Simulation summary

| Compound | Space group | Case | Theory | Overall reaction energy per atom removed [eV] |
|---|---|---|---|---|
| bulk ZrF4 | C2/c | etch reaction ZrF4(s) + 4 Htfac(g) → Zr(tfac)4(g) + 4 HF(g) (tfac = trifluoroacetylacetonate) | r2SCAN+rVV10 | 2.31 |